First-principles data

- CaF2 (Fm-3m), Sc on Ca's site: r2SCAN meta-GGA closest scandium–fluorine distance, charge state +1 2.18 Å, displacement of Sc from the lattice site in charge state +1 0.01 Å, closest scandium–fluorine distance, charge state -2 2.27 Å, displacement of Sc from the lattice site in charge state -2 0.31 Å